Computed values

| Compound | Symmetry | System | Functional | Remark | Result |
|---|---|---|---|---|---|
| amorphous indium gallium zinc oxide with an atomic ratio of In:Ga:Zn = 3:1:2 | - | O atom (neighbours Zn at 2.04 Å (which has 5 O), In at 2.10 Å (5 O), In at 2.18 Å (5 O), In at 2.28 Å (5 O); 2.36 Å from the defect) at an O vacancy (charge +2; the missing O was bonded to 4 In; nearest metals In at 2.3 Å, In at 2.4 Å, In at 2.5 Å, In at 2.6 Å and Ga at 3.5 Å) | r2SCAN meta-GGA | not checked against measurements; a learned potential made the glass; without the cell's charged background, about 0.2 eV higher per unit of positive charge; with the core hole its sign may differ | initial-state O 1s binding-energy shift (relative to its element's mean in the defect-free film) 0.67 eV; initial-state O 1s binding-energy shift (relative to the same atom without the defect) 0.91 eV |
| the gas-phase protolysis Ru(CH3)Cp(CO)2 + CH3OH → Ru(CH3O)(CH3)(CO)2 + CpH | - | - | transition-state theory with Eckart tunneling on PW6B95-D3(BJ)//ωB97X-D3(BJ) | the same calculation in ωB97M-V missed its lab check on rates | log10 of the rate constant in cm³ molecule⁻¹ s⁻¹ (100 °C, high-pressure limit) -33.3; log10 of the rate constant in cm³ molecule⁻¹ s⁻¹ (200 °C, high-pressure limit) -29.2; log10 of the rate constant in cm³ molecule⁻¹ s⁻¹ (300 °C, high-pressure limit) -26.6; log10 of the rate constant in cm³ molecule⁻¹ s⁻¹ (400 °C, high-pressure limit) -24.7 |
| 4H-SiC | - | beryllium–scandium complex (Be_Si–Sc_Si), ground-state structure at each charge state q | HSEsol | its two charges lie on unlike sites or axes; not checked against measurements | transition level above valence band (-1/-2) 1.36 eV; pressure coefficient of the transition level's height above the valence band (-1/-2) 27 meV/GPa; pressure coefficient of the transition level's depth below the conduction band (-1/-2) -25 meV/GPa |
| hydroxylated w-ZnO(0001) with a bridging OH coverage of 5.6 nm⁻² | - | surface Zn atom (bonded to H and 3 O; 1.1 Å below the adsorbate-free surface's top heavy atom) beside reacted SiH3(NiPr2) (split into C6H16NSi (on O) and H (on Zn)), adsorption density 0.92 nm⁻² | r2SCAN+rVV10 | the slab has an unscreened polarization field; other products may be lower | bond length Zn-H 1.59 Å; shortest bond length Zn-O 2.00 Å; longest bond length Zn-O 2.04 Å |
| the gas-phase ligand exchange ScCp2Cl + Al(CH3)3 → Sc(CH3)Cp2 + Al(CH3)2Cl | - | - | r2SCAN-D4//ωB97X-D3(BJ) | not checked against measurements | reaction enthalpy at 298 K 63.5 kJ/mol |
| Ta-Al compound TaAl₃ | No. 139 | D0₂₂-type, [11̄0] shear on (110), only the resolved shear stress nonzero | r2SCAN meta-GGA | past the first instability in r2SCAN | shortest Ta-Al distance (among the unstrained crystal's neighbours, at the highest stress) 2.7 Å; longest Ta-Al distance (among the unstrained crystal's neighbours, at the highest stress) 3.02 Å; shortest Al-Al distance (among the unstrained crystal's neighbours, at the highest stress) 2.7 Å; longest Al-Al distance (among the unstrained crystal's neighbours, at the highest stress) 3.00 Å |
| HF-assisted H₂O₂ oxidation of the Si-Si bond of the Si model cluster SiH₂(OH)-SiH₃ in aqueous solution | - | 3 additional explicit solvent waters, etchant standard state 1 mol/L, etchant pieces together from the start, non-lowest alternative, multistep oxidation | LC-ωPBE-D3(BJ)/SMD//B3LYP-D4 | this method missed its lab check | Gibbs energy barrier at 25 °C (largest rise from the reactants or any minimum reached first) 128.6 kJ/mol |
| hydroxylated α-Al₂O₃(0001) termination with 15.3 μ-OH/nm² | - | N atom (bonded to 2 C and Ga; accepting an H bond from O; one of 3 alike) of intact adsorbed Ga(NMe2)3, adsorption density 0.73 nm⁻² | HSE06 ΔSCF on r2SCAN+rVV10 geometries | its lab check passed, but had no case like this | core-level N 1s binding energy (from the vacuum level of the adsorbate-free surface, calibrated to one measured line) 402.31 eV |
| near-interface Si dangling bond with two Si and one Ge back-bonds at SiO₂ on Si-strained Si₀.₅Ge₀.₅(001) | - | 0.8 Å into the Si0.5Ge0.5 from interface 2, total charge 0, reaction: Si• + NH3 → Si-NH2 + H | HSE06 hybrid DFT | one path at one site in one model; the bonds that change differ from those named; the released atom ends up bonded, not free; not checked against measurements | energy of the initial state relative to the neutral dangling bond alone and NH3 in the gas -0.20 eV; energy of the transition state relative to the neutral dangling bond alone and NH3 in the gas 1.54 eV; energy of the final state relative to the neutral dangling bond alone and NH3 in the gas 0.64 eV |
| interstitial O in amorphous Ga-Zn oxide (Ga:Zn = 2:1) | - | at a site where it rests at charge 0 as a peroxide ion, with O bonded to Ga at 1.90 Å, and O bonded to Zn at 2.05 Å, Zn at 2.08 Å, Ga at 2.19 Å | DD-PBE0 | a learned potential made the glass; not checked against measurements, and a related check on crystals missed; a single hole may be bound too weakly; one site in one model; includes a lasting rearrangement of the glass | transition level below conduction band (0/-1) 1.56 eV; transition level below conduction band (-1/-2) 2.13 eV; transition level above valence band (0/-1) 2.94 eV; transition level above valence band (-1/-2) 2.37 eV |
| Ni₂Si (nickel silicide) | No. 62 | substitutional zinc on the nickel site (Zn_Ni), most favorable crystallographically distinct site, rich conditions limited only by the pure elements or spontaneous vacancies, no other intermetallics or compounds included | PBEsol on r2SCAN geometries | not checked against measurements | solution energy (Ni-rich, Zn from bulk Zn) 1.25 eV; solution energy (Si-rich, Zn from bulk Zn) 0.31 eV |
| Ru | No. 194 | Cu_Ru-C_i pair, separated by 3.31 Å, 3 host atoms adjacent to both, 6 Ru around C, 96-site supercell | r2SCAN meta-GGA | not checked against measurements | binding energy (positive if they attract) 0.164 eV |
| surface reaction CH₃CH₂I_ads → C₂H₅_ads + I_ads on Rh(111) with 3.0 × 10¹⁴ cm⁻² of preadsorbed CH₂CHCH₂ | - | simulation cell of 1.01 nm² in the surface plane | harmonic transition-state theory on r2SCAN+rVV10//rev-vdW-DF2 | the same calculation in rev-vdW-DF2 missed its lab check on clean surfaces' barriers; the slab's lower magnetic state isn't used | log10 of the forward rate constant in s⁻¹ (200 °C) 8.0; log10 of the forward rate constant in s⁻¹ (300 °C) 8.7; log10 of the forward rate constant in s⁻¹ (400 °C) 9.2; log10 of the backward rate constant in s⁻¹ (300 °C, per site at unit coverages) -4.8 |
| WSi2 | I4/mmm | Nb migration by the vacancy mechanism, on W's site, paired with a vacancy of W, rich limits set by the pure elements or spontaneous vacancies, ignoring other compounds | optB86b-vdW on r2SCAN geometries | the same calculation in r2SCAN missed its lab check; may not be converged with the cell's size; a structure wasn't relaxed in its final electronic state; an upper bound; diffusion in real samples may be far faster | activation energy of diffusion with equilibrium vacancies (W-rich) 9.49 eV; activation energy of diffusion with equilibrium vacancies (Si-rich) 8.56 eV |
| the gas-phase protolysis Nb(NH2)F4 + NH3 → Nb(NH2)2F3 + HF | - | - | r2SCAN-D4//ωB97X-D3(BJ) | the same calculation in ωB97M-V missed its lab check on activation energies; the saddle lies below the separated products | activation enthalpy at 298 K (from separated reactants, singlet path) 57.0 kJ/mol |
| amorphous Ga-Zn-O with Ga:Zn = 1:1 | - | O atom (bonded to 1 Ga and 3 Zn; 3.27 Å from the defect) at an O vacancy (charge 0; the missing O was bonded to 2 Ga and 1 Zn; nearest metals Ga at 1.4 Å, Zn at 1.8 Å, Ga at 2.0 Å, Zn at 3.1 Å and Zn at 3.2 Å) | r2SCAN meta-GGA | not checked against measurements; a learned potential made the glass; with the core hole its sign may differ | initial-state O 1s binding-energy shift (relative to its element's mean in the defect-free film) 0.30 eV; initial-state O 1s binding-energy shift (relative to the same atom without the defect) 0.15 eV |
| ZrSi₂ (zirconium silicide) | No. 63 | Cl bound to the Si vacancy, lowest in energy of the symmetry-distinct Si sites, Cl coordination: 10 Si + 4 Zr | RPBE on rescaled r2SCAN geometries | not checked against measurements; includes the vacancy's move to another kind of site | binding energy of interstitial Cl to the vacancy (positive if they attract, without zero-point energy) 3.49 eV; binding energy of interstitial Cl to the vacancy (positive if they attract, with zero-point energy from r2SCAN) 3.50 eV |
| α-cristobalite SiO₂(101) slab bearing 4.9 single silanols (≡Si-OH) per square nanometer of surface | - | band of the O-H stretch of weakly hydrogen-bonded OH bonded to Si (one mode per cell) at the reacting site after the step Ga-O-H* + HfCl4 → Ga-O-HfCl3* + HCl (earlier: GaMe3 binds at O-H and loses Me as CH4, then H2O replaces the grafted group's Me with OH, releasing CH4 (twice)), lateral cell size 1.6 nm² | r2SCAN+rVV10 | such values missed their lab check in r2SCAN+rVV10; the product may have lower forms | harmonic wavenumber 3742 cm-1; harmonic wavenumber with D in place of H 2725 cm-1 |
| an O vacancy with added 2 H near the interface of amorphous HfO2 on amorphous Al2O3 | - | 0.1 Å into the amorphous Al2O3 from interface 1 | r2SCAN meta-GGA | one site in one model; one charge is only metastable; the passivant doesn't stay bonded at the defect; a nearby site is lower; a lower state of another sort isn't counted; the same calculation in HSE06 missed its lab check | transition level above valence band of amorphous HfO2 (+3/+2) -0.14 eV |
| surface reaction CH₃OH_ads → CH₃O_ads + H_ads on Ir(211) with 9.1 × 10¹⁴ cm⁻² of preadsorbed CO | - | simulation cell of 1.09 nm² in the surface plane | optB88-vdW//rev-vdW-DF2 | the same calculation in rev-vdW-DF2 missed its lab check on clean surfaces' barriers; any barrier to entering the layer is left out | energy of the transition state relative to the gas-phase reactant 0.16 eV |
| amorphous In-Zn oxide (In:Zn = 5:1) | - | In atom (bonded to 5 O at 2.05 to 2.38 Å), defect-free, quenched sample 7 | r2SCAN with semicore states | such values missed their lab check, which had only other elements; a learned potential made the glass | quadrupole coupling C_Q of ¹¹⁵In -224 MHz |
| tetragonal SrTiO₃ | - | substitutional technetium on the titanium site (Tc_Ti), net spin moment: 1 μB for charge +2, 2 μB for charge +1 | HSE06 + one-dimensional multiphonon theory | the carrier changes its orbital on the way; depends on the cell's size; may include a distortion of the host itself; from an extrapolated curve; other routes probably dominate; such values missed their lab check badly, and real capture can be far faster | direct multiphonon capture cross-section at 300 K (electron capture at charge +2) 1.1e-17 cm²; direct multiphonon capture cross-section at 150 K (electron capture at charge +2) 7.9e-18 cm²; direct multiphonon capture cross-section at 450 K (electron capture at charge +2) 2e-17 cm²; direct multiphonon capture coefficient at 300 K (electron capture at charge +2) 1.3e-10 cm³/s; activation energy of the capture cross-section near 300 K (electron capture at charge +2) 0.03 eV |
| diffusion of H along the fcc Ag Σ5 (210)[001] symmetric tilt GB | - | - | r2SCAN meta-GGA | this method missed its lab check | energy of the substitutional H above the most stable state of H there 0.19 eV; energy of the interstitial H above the most stable state of H there 0.00 eV |
| chlorinated monoclinic HfO₂(1̄11), with 2.3 terminal Cl and 6.9 bridging Cl per nm² | - | C atom (bonded to H and 2 O) of intact adsorbed HCOOH, adsorption density 0.76 nm⁻² | r2SCAN ΔSCF on r2SCAN+rVV10 geometries | not checked against measurements; less sure, as electrons probably drifted into a level that the hole pulls down | core-level C 1s binding-energy shift (relative to C bonded to H and 2 O in gaseous HCOOH) -0.37 eV; final-state (screening) part of the C 1s shift (relative to C bonded to H and 2 O in gaseous HCOOH) -2.18 eV |
| bare NiAl(110) | - | ordered monolayer of the thiol C6HF5S (R-SH → RS* + ½ H2, R = pentafluorophenyl), 3.46 molecules per nm², 2 per cell | r2SCAN+rVV10 on rev-vdW-DF2 geometries | not checked against measurements | reaction energy per molecule (from the uncoated surface and the gas, negative if favourable) -1.57 eV; work function of the uncoated surface 4.88 eV |
| cubic BAs | F-43m | Ni on B's site, net spin 3 μB at charge 0 and 2 μB at charge -1 | HISS | such values missed their lab check | relaxation energy (charge 0, from the geometry of charge -1) 0.16 eV; Huang Rhys factor (charge 0, from the geometry of charge -1) 8.0; effective phonon energy (charge 0, along the 0/-1 configuration coordinate) 19 meV; relaxation energy (charge -1, from the geometry of charge 0) 0.16 eV; Huang Rhys factor (charge -1, from the geometry of charge 0) 8.1; effective phonon energy (charge -1, along the 0/-1 configuration coordinate) 20 meV |
| H-terminated Ge(111) (one H per surface Ge atom) | - | etch step (*Ge)SiI3 + HCl(g) → *GeH + SiI3Cl(g) (HCl breaking the last Si-Ge back bond), periodic slab with a lateral area of 1.25 nm² | r2SCAN+rVV10 | - | zero-point correction to the activation barrier (from the adsorbed state) -0.08 eV; zero-point correction to the transition-state energy (relative to the separated reactants) -0.05 eV; zero-point correction to the adsorption energy before reaction 0.03 eV; zero-point correction to the reaction energy (from the separated reactants to the separated products) 0.04 eV |
| ScAl | Pm-3m | dissolved Sb, rich limits set by the pure elements or spontaneous vacancies, ignoring other compounds | PBEsol on r2SCAN geometries | the same calculation in r2SCAN missed its lab check; this route is in doubt | equilibrium activation energy of diffusion by Al vacancies, from its most stable site (Sc-rich) 2.79 eV; equilibrium activation energy of diffusion by Al vacancies, from its most stable site (Al-rich) 3.73 eV |
| gaseous Sn(CH2Ph)Cl3 | - | name: (benzyl)trichlorotin | binary-encounter-Bethe (BEB) theory on G0W0 levels//ωB97X-D3(BJ) | not checked against measurements | total electron-impact ionization cross section at 70 eV 30.1 Å²; total electron-impact ionization cross section at 100 eV 28.8 Å²; total electron-impact ionization cross section at 200 eV 22.3 Å²; total electron-impact ionization cross section at 500 eV 12.8 Å²; total electron-impact ionization cross section at 1000 eV 7.69 Å² |
| HfZrO₄ (hafnium zirconium oxide) | No. 2 | substitutional selenium on the oxygen site (Se_O), ordered alloy, 2i site coordinated by 1 Hf, 2 Zr and 1 O, mean distance 2.20 Å | DD-RSH-CAM | an unsure finite-size correction | transition level above valence band (+6/+4) 1.66 eV; transition level below conduction band (+6/+4) 4.87 eV |
| rutile TiO₂ | - | substitutional ruthenium on the titanium site (Ru_Ti), charge -1, spin 1/2, about D2h symmetry, nucleus: O with 2 Ti at 1.86 to 1.94 Å and 1 Ru at 2.05 Å, 2.05 Å from the atom with the most spin, mean of 4 alike | r2SCAN on HSE06 geometries | in a test radical the isotropic part was over 25% off the all-electron value | isotropic ¹⁷O hyperfine coupling a -2.80 MHz; axial ¹⁷O hyperfine coupling b (A∥ = a + 2b) -3.04 MHz |
| rutile GeO₂ | - | substitutional yttrium on the germanium site (Y_Ge), net spin moment: 2 μB for charge +1, 1 μB for charge 0 | DD-r2SCAN | - | transition level above valence band (+1/0) 0.80 eV; transition level below conduction band (+1/0) 4.20 eV |